Computed values

r²SCAN predicts that Sc6Ni13Ga4 (space group Im-3m) has a colour parameter L* of 82, a CIELAB a* of 2, a CIE 1976 b* coordinate of 4 and a metric chroma C*$_{ab}$ of 4.